crystal; symmetry; functional; result
hexagonal TiB2; -; PBEsol; "thermal pressure coefficient at room temperature (PBEsol) 3.70 MPa/K; absolute value of the mean linear thermal expansion coefficient at room temperature (PBEsol) 4.8 ppm/°C"
AlCuLi; P-62m; PBEsol; thermal pressure coefficient at room temperature (PBEsol) 4.50 MPa/K
TbH2; Fm-3m; PBEsol; "thermal pressure coefficient at room temperature (PBEsol) 1.64 MPa/K; absolute value of the mean linear thermal expansion coefficient at room temperature (PBEsol) 6.7 ppm/°C"
Bi2NdNa3; P-3m1; PBEsol; "thermal pressure coefficient at room temperature (PBEsol) 2.55 MPa/K; PBEsol adiabatic pressure derivative of temperature (∂T/∂p)_S at room temperature 16.8 K/GPa"
ZrBeB; I41md; PBEsol; thermal pressure coefficient at room temperature (PBEsol) 3.44 MPa/K
In2ErPm; Fm-3m; PBEsol; "thermal pressure coefficient at room temperature (PBEsol) 2.69 MPa/K; PBEsol adiabatic pressure derivative of temperature (∂T/∂p)_S at room temperature 8.1 K/GPa"
MoTiP; P-62m; PBEsol; thermal pressure coefficient at room temperature (PBEsol) 4.64 MPa/K
orthorhombic NiGe; Pnma; PBEsol; thermal pressure coefficient at room temperature (PBEsol) 5.31 MPa/K
MoTa2B2; P4/mbm; PBEsol; "thermal pressure coefficient at room temperature (PBEsol) 4.20 MPa/K; absolute value of the mean linear thermal expansion coefficient at room temperature (PBEsol) 4.8 ppm/°C"
TiP2; P4/nmm; PBEsol; thermal pressure coefficient at room temperature (PBEsol) 4.25 MPa/K
TcLaPO; P4/nmm; PBEsol; thermal pressure coefficient at room temperature (PBEsol) 1.97 MPa/K
SnNaAs; P63mc; PBEsol; "thermal pressure coefficient at room temperature (PBEsol) 1.57 MPa/K; PBEsol adiabatic pressure derivative of temperature (∂T/∂p)_S at room temperature 11.5 K/GPa"
Bi2CdSr; I4/mmm; PBEsol; "thermal pressure coefficient at room temperature (PBEsol) 1.92 MPa/K; PBEsol adiabatic pressure derivative of temperature (∂T/∂p)_S at room temperature 12.6 K/GPa"
SmB2C2; P4/mbm; PBEsol; "thermal pressure coefficient at room temperature (PBEsol) 2.78 MPa/K; absolute value of the mean linear thermal expansion coefficient at room temperature (PBEsol) 5.9 ppm/°C"
beta-Ir2PrSi2; -; PBEsol; "thermal pressure coefficient at room temperature (PBEsol) 3.81 MPa/K; absolute value of the mean linear thermal expansion coefficient at room temperature (PBEsol) 6.9 ppm/°C"
ZnHf(BO3)2; R-3; PBEsol; "thermal pressure coefficient at room temperature (PBEsol) 3.24 MPa/K; absolute value of the mean linear thermal expansion coefficient at room temperature (PBEsol) 7.1 ppm/°C"
OsLaPO; P4/nmm; PBEsol; "thermal pressure coefficient at room temperature (PBEsol) 2.37 MPa/K; absolute value of the mean linear thermal expansion coefficient at room temperature (PBEsol) 7.0 ppm/°C"
PbAu3Ca3As2; P-62m; PBEsol; thermal pressure coefficient at room temperature (PBEsol) 3.92 MPa/K
Zr2PN; P63/mmc; PBEsol; thermal pressure coefficient at room temperature (PBEsol) 3.77 MPa/K
ZnSe; -; PBEsol; "thermal pressure coefficient at room temperature (PBEsol) 1.43 MPa/K; magnitude of (∂P/∂T)_V at room temperature from PBEsol 1.43 MPa/K"
BiBa2NaO; P4/mmm; PBEsol; "thermal pressure coefficient at room temperature (PBEsol) 2.47 MPa/K; PBEsol adiabatic pressure derivative of temperature (∂T/∂p)_S at room temperature 13.1 K/GPa"
Cd3Tm; Cmcm; PBEsol; thermal pressure coefficient at room temperature (PBEsol) 3.55 MPa/K
TaZr2CN2; I4/mmm; PBEsol; "thermal pressure coefficient at room temperature (PBEsol) 5.23 MPa/K; absolute value of the mean linear thermal expansion coefficient at room temperature (PBEsol) 6.3 ppm/°C"
ZrHf; Pnma; PBEsol; "thermal pressure coefficient at room temperature (PBEsol) 2.07 MPa/K; magnitude of (∂P/∂T)_V at room temperature from PBEsol 2.07 MPa/K"